Computed values

| formula | symmetry | case | theory | result | experiment |
|---|---|---|---|---|---|
| ZrIn3 | I4/mmm, #139 | - | r2SCAN | lattice constant a 4.255 Å; lattice constant c 9.885 Å | a = 4.3 Å (ZrAl3 type (DO23), room-temperature form) |
| HfTi3Ga2 | Pmc21 | - | r2SCAN | lattice constant a 3.502 Å; lattice constant b 8.342 Å; lattice constant c 7.143 Å | - |
| La2Pd3AlSi4 | P-4m2, #115 | - | r2SCAN | lattice constant a 4.227 Å; lattice constant c 10.34 Å | - |
| Y3RhPd2Sn3 | P-62m, #189 | - | r2SCAN | lattice constant a 7.567 Å; lattice constant c 3.891 Å; density 8.078 g/cm³; mean distance to the nearest neighbour 2.863 Å; shortest distance between two atoms 2.752 Å | - |
| PdAgF4 | C2/c, #15 | S dopant on a F site (2-fold site), 1 out of 16 | r2SCAN | lattice constant a 7.236 Å; lattice constant b 10.84 Å; lattice constant c 5.693 Å; mean distance from the doped site to its 2 nearest neighbours 2.248 Å; change in volume per atom 1.757 % | - |
| ZrAuCu | P-6m2, #187 | Pd dopant on an Au site, 6.25% Pd substitution | r2SCAN | lattice constant a 4.481 Å; lattice constant c 2.905 Å; mean distance from the doped site to its 11 nearest neighbours 2.831 Å; change in volume per atom -0.622 % | - |
| SrYF5 | C2/m, #12 | - | HSE06 | lattice constant a 4.295 Å; lattice constant b 7.220 Å; lattice constant c 8.985 Å; density 3.236 g/cm³; mean distance to the nearest neighbour 2.187 Å; mean distance from Sr to its 6 nearest neighbours 2.499 Å | - |
| InAl5PAs5 | P3m1, #156 | Sn dopant on an In site, 1 out of 4 | r2SCAN | lattice constant a 4.025 Å; lattice constant c 20.03 Å; mean distance from the doped site to its 4 nearest neighbours 2.635 Å; change in volume per atom 0.340 % | - |